Calculated properties

C4H4Cl2HgN2 (C2/c)
functional: HSE06+D3(BJ)
Debye characteristic temperature from elastic data: 162.1 K

orthorhombic Ge<sub>2</sub>Si<sub>2</sub>C (Imm2)
functional: PET-OMat-S (machine-learned potential)
Debye characteristic temperature from elastic data: 493.9 K

orthorhombic TaMoIrRh (Pmmm)
functional: rev-vdW-DF2
Debye characteristic temperature from elastic data: 390.8 K

Mg2SiS4 (P-3m1)
functional: PBEsol
Debye characteristic temperature from elastic data: 410.2 K

CaGa (Pnma)
functional: HSE06
Debye characteristic temperature from elastic data: 310.3 K

Mg2Al (Cmcm)
functional: SevenNet-l3i5 (machine-learned potential)
Debye characteristic temperature from elastic data: 257.1 K

RhAgCu6 (Pmm2)
functional: PET-OMat-S (machine-learned potential)
Debye characteristic temperature from elastic data: 306.3 K

TiTaIrRu5 (Pmm2)
functional: PBEsol
Debye characteristic temperature from elastic data: 436.0 K

trigonal Sn<sub>2</sub>BO<sub>3</sub>Br (P321)
functional: AM05
Debye characteristic temperature from elastic data: 224.6 K

tetragonal Rb<sub>2</sub>HgSnSe<sub>4</sub> (I-42m)
functional: r2SCAN
Debye characteristic temperature from elastic data: 156.0 K

orthorhombic TiTe<sub>3</sub>Se (Ama2)
functional: r2SCAN
Debye characteristic temperature from elastic data: 214.5 K

orthorhombic SrLi<sub>2</sub>Pd (Cmcm)
functional: r2SCAN
Debye characteristic temperature from elastic data: 225.2 K

tetragonal CdZrN<sub>2</sub> (I4<sub>1</sub>/amd)
functional: BEEF-vdW
Debye characteristic temperature from elastic data: 459.4 K

orthorhombic TaVB<sub>4</sub> (Pmma)
functional: HSE06
Debye characteristic temperature from elastic data: 837.6 K

W2Ru5Ni (Amm2)
functional: PBEsol
Debye characteristic temperature from elastic data: 485.9 K

hexagonal SrAuBi (P-6m2)
functional: HSE06
Debye characteristic temperature from elastic data: 160.1 K

cubic TiTaFeCo (F-43m)
functional: r2SCAN
Debye characteristic temperature from elastic data: 399.6 K

Sr2PbSb2 (Cmc21)
functional: PBEsol
Debye characteristic temperature from elastic data: 153.4 K

orthorhombic RuCu<sub>5</sub> (Cmmm), at 5 gigapascals
functional: PBEsol
Debye characteristic temperature from elastic data: 368.9 K

cubic barium aluminum tantalate (Fm-3m)
functional: PBEsol
Debye characteristic temperature from elastic data: 526.8 K

monoclinic Sc<sub>4</sub>AlSeS<sub>2</sub> (P2/m)
functional: PBEsol
Debye characteristic temperature from elastic data: 435.5 K

Sr4MgZn3Ge4 (Imm2)
functional: PBEsol
Debye characteristic temperature from elastic data: 306.3 K

tetragonal Ba<sub>3</sub>CaTe<sub>4</sub> (P4/mmm)
functional: PBEsol
Debye characteristic temperature from elastic data: 187.0 K

orthorhombic CaYIr<sub>2</sub>Ga (Imm2)
functional: HSE06
Debye characteristic temperature from elastic data: 264.6 K

orthorhombic Mn<sub>2</sub>HfMoO<sub>8</sub> (Cmmm)
functional: PBEsol
Debye characteristic temperature from elastic data: 612.0 K

monoclinic La<sub>3</sub>AgO<sub>6</sub> (P2/m), fixed La<sub>3</sub>CuO<sub>6</sub> cell
functional: PBEsol
Debye characteristic temperature from elastic data: 388.3 K

In4AlPSb4 (Imm2)
functional: PET-OMAD-S (machine-learned potential)
Debye characteristic temperature from elastic data: 205.3 K

BaO6Br2 (C2/c)
functional: r2SCAN
Debye characteristic temperature from elastic data: 245.9 K

W3Hf2Ta3C8 (P2/m)
functional: r2SCAN
Debye characteristic temperature from elastic data: 581.7 K

trigonal Pb<sub>4</sub>Cd<sub>2</sub>Se<sub>5</sub>Te (P-3m1)
functional: HSE06
Debye characteristic temperature from elastic data: 195.8 K

orthorhombic VFeCoNi (Pmmm)
functional: PBEsol
remark: doubtful
Debye characteristic temperature from elastic data: 589.7 K

Ti5NbIr6 (Immm)
functional: PBEsol
Debye characteristic temperature from elastic data: 369.2 K